Simulation summary

We ran transition-state theory on optB88-vdW//r²SCAN+rVV10 on the reaction MoCl5 → MoCl5* (between the inhibitors) at a full inhibitor layer of 1-octanethiol (bound by OctSH → C8H17S* + ½ H2; 6.1 per nm²), less one molecule per cell, on bare W(110) surface (supercell area 1.48 nm², p_gas = 10 Pa) (remark: not checked against measurements; from a constrained structure, not a true saddle; the adsorbed precursor is ionized, so this holds only at about one per cell; the inhibitors move aside, over an unknown barrier; the top may be a constrained point on the way into the layer; with estimated vibrations) and found that its log10(net TOF / s⁻¹) at 250 °C, without competing reactions is 2.9, its log10(net TOF / s⁻¹) at 400 °C, without competing reactions is 2.0 and its log10(net TOF / s⁻¹) at 550 °C, without competing reactions is 1.5.
We ran transition-state theory on optB88-vdW//r²SCAN+rVV10 on the reaction C4H7O2* → C4H7O* + O* at a full inhibitor layer of butanoic acid (bound by nPrCOOH → C4H7O2* + ½ H2; 6.3 per nm²) on bare Ru(0001) surface (in-plane cell area 1.57 nm²) (remark: r2SCAN+rVV10 missed its lab check on layers' densities and losses; faster ways of decomposing weren't searched; the product can fall back, so it assumes a further step that takes 1 s; the products may lie far above their lowest places; with estimated vibrations) and found that its log10(net TOF / s⁻¹) at 150 °C, without competing reactions is -11.4, its log10(net TOF / s⁻¹) at 250 °C, without competing reactions is -9.2, its log10(net TOF / s⁻¹) at 350 °C, without competing reactions is -7.8 and its log10(net TOF / s⁻¹) at 450 °C, without competing reactions is -6.7.
We ran transition-state theory on r²SCAN+rVV10 on the reaction Hf(NMe2)4 → Hf(NMe2)3* + NMe2* (Hf(NMe2)4 = tetrakis(dimethylamido)hafnium) at a full inhibitor layer of octylphosphonic acid (bound by OctPO3H2 → PC8H18O3* + ½ H2; 5.4 per nm²), less one molecule per cell, on bare Cu(111) surface (supercell area 1.48 nm², p_gas = 10 Pa) (remark: not checked against measurements; a surface atom is drawn up, over an unknown barrier; from a constrained structure, not a true saddle; its electronic state is in doubt; the final products' energy is unknown; the inhibitors move aside, over an unknown barrier; the reference layer relaxed to a lower form; with estimated vibrations) and found that its log10(net TOF / s⁻¹) at 150 °C, without competing reactions is -61.8, its log10(net TOF / s⁻¹) at 250 °C, without competing reactions is -51.0 and its log10(net TOF / s⁻¹) at 350 °C, without competing reactions is -43.7.
We ran transition-state theory on HSE06-D3(BJ)//r²SCAN+rVV10 on the reaction RuCp2 → Ru(C5H5)* + C5H5* (RuCp2 = bis(cyclopentadienyl)ruthenium) on hydroxylated m-HfO2(-111) (2.3 terminal OH/nm², 2.3 bridging OH/nm²) (supercell area 1.31 nm², p_gas = 10 Pa) (remark: r2SCAN+rVV10 missed its lab check on sticking probabilities; the adsorbed and transition states count from slightly different forms of the surface; the product can fall back, so it assumes a further step that takes 1 s; with estimated vibrations) and found that its log10(net TOF / s⁻¹) at 150 °C, without competing reactions is -20.0, its log10(net TOF / s⁻¹) at 250 °C, without competing reactions is -18.6, its log10(net TOF / s⁻¹) at 350 °C, without competing reactions is -17.7 and its log10(net TOF / s⁻¹) at 450 °C, without competing reactions is -17.0.
When the reaction O-H* + AlHMe2 → O-AlMe2* + H2 (AlHMe2 = hydridodimethylaluminium) at a full inhibitor layer of (dimethylamino)trimethylsilane (bound by SiMe3(NMe2) + H* → SiC3H9* + C2H7N; 0.7 per nm²) on methyl-functionalized amorphous SiO2 (model of SiOCH) with 2.8 Si-CH3/nm² and 1.4 OH/nm² (in-plane cell area 1.45 nm²) is calculated with HSE06-D3(BJ)//r²SCAN+rVV10 (remark: not checked against measurements; one patch of a glass that a learned potential made; the slab may have a lower form), the transition-state energy relative to the separated reactants is 0.37 eV, the energy barrier with respect to the adsorbed state is 1.27 eV, the ΔE‡ shift of the TS level by the inhibitor (inhibited − uninhibited, best site on each) is 1.14 eV, the reaction energy with the products still adsorbed, referenced to the separated reactants is -1.08 eV and the E(separated products) − E(separated reactants) is -0.95 eV.
When the reaction [C6H5N]H* + NiCp2 → [C6H5N]Ni(C5H5)* + CpH (NiCp2 = bis(cyclopentadienyl)nickel) at a full inhibitor layer of aniline (bound by aniline → C6H6N* + ½ H2; 4.5 per nm²), less one molecule per cell, on clean (100)-oriented TiN surface (in-plane cell area 1.78 nm²) is calculated with rev-vdW-DF2//r²SCAN+rVV10 (remark: not checked against measurements), the E(separated products) − E(separated reactants) is 0.53 eV.